[r2SCAN on r2SCAN+rVV10 geometries] (010) β-Ga2O3 hydroxylated to 5.8 bridging and 5.8 terminal OH/nm², surface O atom (bonded to H and Ga, and to Zr of the adsorbate; accepting an H bond from O; 0.6 Å below the adsorbate-free surface's top heavy atom) beside the adsorbed product of the step O-H* + Zr(NMe2)4 → O-Zr(NMe2)3* + HNMe2, adsorbed at an areal density of 0.73/nm² (remark: the product may have lower forms): net Bader charge of the oxygen atom in the ground state = -1.28 e, QTAIM charge of O in the presence of the core hole, including the hole's charge = -0.85 e
[PBEsol on rescaled r2SCAN geometries] palladium monosilicide (PdSi) [#62], freestanding (010) thin film (t = 1.21 nm), 7-atomic-layer film with current flowing along [001] at 300 K (remark: not checked against measurements): ballistic conductance per unit width at E − EF = -0.2 eV = 5.23 G₀/nm, ballistic conductance per unit width at E − EF = -0.1 eV = 6.03 G₀/nm, ballistic conductance per unit width at E − EF = +0.1 eV = 5.97 G₀/nm, ballistic conductance per unit width at E − EF = +0.2 eV = 5.98 G₀/nm
[HISS] interstitial hydrogen near the 4H-SiC(0001)/Al2O3 interface, Al2O3/4H-SiC interface 2 (C face, (000-1)), 5.1 Å into the 4H-SiC, bonded to 1 C and 1 Si for q = +1, to 3 Si for q = -1 (remark: one site in one model; the same calculation in HSE06 missed its lab check): trap energy ET − EV for the +1/-1 transition, with EV of 4H-SiC = 2.12 eV
[ωB97M-V/SMD//B3LYP-D4] the fourth intermediate in the aqueous cleavage of the Ge-O bond of Ge(OGeH3)2(OH)-OGeH3 (a cluster model of GeO2) by acid hydrolysis with H3O⁺, 3 further explicit waters, etchant at 1 mol/L, associative path; at this point: adduct: Wiberg bond index (WBI) for the Ge-O bond to the departing group = 0.28, IAO atomic charge at the Ge centre = 1.72 e, net atomic charge of the leaving O from IAO population analysis = -0.78 e
[DFT (r2SCAN)] an extra Ni atom in organosilicate glass (SiCOH) with one methyl group to each Si, charge +1, mean over cells (remark: the glass is a bond-switching model): Bader charge on the nickel (Ni) atom at the migration transition state = 0.74 e, net spin moment at the migration saddle point = 1 μ_B, Ni nearest-neighbor distance at the top of the migration barrier = 1.74 Å, strain energy of the glass at the transition state of migration = 0.70 eV
[DD-PBE0 on HSE06 geometries] wurtzite aluminium nitride [#186], titanium–sulfur complex (Ti_Al–S_N), charge +1, spin 1/2, about Cs symmetry, nucleus: Al with 4 N at 1.85 to 1.94 Å, 2.72 Å from the atom with the most spin (remark: the sign means little, as η is near 1): aluminum-27 nuclear quadrupole coupling eQV_zz/h = -6.53 MHz
[ωB97M-V/SMD//B3LYP-D4] the second transition state in the aqueous cleavage of the Si-O bond of Si(OSiH3)3-OSiH3 (a cluster model of SiO2) by HO2⁻ (keeping its O-O bond), 3 further explicit waters, etchant at 1 mol/L, associative path; at this point: Si-O breaks and H transfer: Wiberg bond index (WBI) for the Si-O bond to the departing group = 0.17, IAO atomic charge at the Si centre = 1.88 e, net atomic charge of the leaving O from IAO population analysis = -1.01 e
[RPBE on rescaled r2SCAN geometries] additional B atom in a-TaN, in one cell, at the highest saddle of the easiest endless path, with nearby atoms N 2.02, N 2.09, Ta 2.14, Ta 2.20, Ta 2.21, Ta 2.36, Ta 2.43 Å away, without zero-point energy (remark: not checked against measurements; a most stable site has a host atom moved to another place, and a lower one may have been missed; for H in metallic glasses such barriers are mostly above the measured ones; a learned potential made the glass): activation energy for diffusion = 2.82 eV
[RPBE] Cu [Fm-3m], ordered alloy with Ag on 1 of 16 Cu sites, neutral Cu15Ag cell of symmetry Im-3m, in tension along [110], other stresses relaxed (remark: not checked against measurements; earlier instabilities weren't tested): ideal tensile strength (first maximum of the true stress) = 3.95 GPa, nominal tensile strain at the stress maximum = 7.5 %, relative change in ideal tensile strength (ITS) compared with the undoped material = -10.9 %
[DD-PBE0 on HSE06 geometries] zinc-blende GaP [F-43m], N on P's site next to S on P's site, charge 0, spin 1/2, about Cs symmetry, nucleus: N with 4 Ga at 2.03 to 2.05 Å, part of the defect, 2.05 Å from the atom with the most spin (remark: this charge is never the stable one): ¹⁴N Fermi contact hyperfine constant = 146 MHz, ¹⁴N anisotropic hyperfine constant b (A∥ = a + 2b) = 1.37 MHz, ¹⁴N quadrupole coupling constant e²qQ/h = -0.20 MHz, ∫(ρ↑ − ρ↓) dV over the atom's Voronoi cell = 0.091 electrons
[rev-vdW-DF2] reaction 3 AlH3(N(CH3)3)(g) + WF6(g) → W(s) + 3 AlHF2(g) + 3 N(CH3)3(g) + 3 H2(g) (remark: this method missed its lab check, putting depositions too far uphill): ΔE_elec of reaction = -3.81 eV, ΔG_rxn (200 °C, each gas at 1 bar) = -7.48 eV, ΔG_rxn (300 °C, each gas at 1 bar) = -8.18 eV, ΔG_rxn (400 °C, each gas at 1 bar) = -8.88 eV
[detailed balance with unit sticking on rev-vdW-DF2] AlH2(iPr-amd) adsorbed on Al/Ni-terminated NiAl(110), iPr-amd: N,N'-diisopropylacetamidinate (remark: this method missed its lab check on binding energies): log₁₀ of the desorption rate coefficient in s⁻¹ at 300 °C = -1.6, log₁₀ of the desorption rate coefficient in s⁻¹ at 400 °C = 1.3
[DFT (LDA)] layered hexagonal AlN co-doped with 8.33 cat% Mg and 4.17 cat% V, held flat, zero pressure, one Al42Mg4V2N48 SQS (remark: not checked against measurements): a-axis lattice parameter = 3.297 Å, c lattice parameter = 4.121 Å
[HSE06-D3(BJ)//r2SCAN+rVV10] Ge(111) with one H on each top Ge atom, etch step (*Ge)SiHCl2 + H(g) → *Ge• + SiH2Cl2(g) (H• breaking the last Si-Ge back bond, from the Si side), cell area 1.25 nm² (remark: this method missed its lab check on barriers; any barrier to the etchant's arrival is left out; its electronic state is in doubt; semilocal DFT tends to lower or remove radicals' barriers; the saddle covers only a later part of the step; the saddle covers only part of the step): reverse barrier from the adsorbed products = 0.47 eV
[r2SCAN molecular dynamics] boron nitride (BN) [#216], B PKA, struck atom bonded to 4 N, 27.1 eV transferred, single event, 184 atoms per cell, 0 K, initial momentum ~3° off [110] and 38° off the direction to a bonded atom, B lying 2.5 Å downrange at a lateral offset of 0.1 Å: PKA displacement magnitude Δr(t = 23.72 fs) = 2.36 Å, PKA displacement magnitude Δr(t = 35.09 fs) = 2.66 Å, PKA displacement magnitude Δr(t = 52.34 fs) = 2.72 Å, PKA displacement magnitude Δr(t = 77.36 fs) = 2.74 Å, PKA displacement magnitude Δr(t = 114.63 fs) = 3.04 Å
[TASK on r2SCAN geometries] MgZnO2 (Pmc21) with Ce on 3.12% of the Zn sites (6.6×10²⁰ cm⁻³), ordered alloy, periodic array of neutral dopants, at the undoped r2SCAN lattice, no spin-orbit coupling (remark: the same calculation in HSE06 missed its lab check): calculated Eg(doped) − Eg(undoped), taken between host-like band edges = -0.019 eV